{"formula": "BaAu4In", "sg": "C2/m", "xc": "r²SCAN", "compression modulus [GPa]": 74}